B1 CsCl, (001) slab, film thickness 10.3 Å
functional: MACE-MPA-0 (machine-learned potential)
γ$_{surf}$: 0.1 J m⁻²

BeZnO2 in I-42d, (110) surface, 9.1 Å film
functional: DFT (PBE)
γ$_{surf}$: 1.0 J m⁻²

AuCu3-type Sn$_{3}$Y, (111) slab, film thickness 8.0 Å
functional: DFT (LDA)
γ$_{surf}$: 0.6 J m⁻²

L10 PtNi, (110) slab, film thickness 5.8 Å
functional: DFT (PBE)
γ$_{surf}$: 2.1 J m⁻²

fergusonite TaLuO$_{4}$ in C2/c, monoclinic, (010) slab, film thickness 5.4 Å
functional: DFT (PBE)
γ$_{surf}$: 1.3 J m⁻²

AuCoAs$_{2}$S$_{2}$ in P2$_{1}$, monoclinic, (100) slab, film thickness 17.6 Å
functional: MACE-MPA-0 (machine-learned potential)
γ$_{surf}$: 0.6 J m⁻²

copper telluride (CuTe) in Fm$\bar{3}$m, cubic, (110) slab, film thickness 7.6 Å
functional: PET-MAD-S 1.6 (machine-learned potential)
γ$_{surf}$: 0.5 J m⁻²

intermetallic MgAg$_{3}$ in I4/mmm, tetragonal, (100) slab, film thickness 6.1 Å
functional: DFT (PBE)
remark: doubtful: it includes the strain energy of another functional's geometry
γ$_{surf}$: 1.0 J m⁻²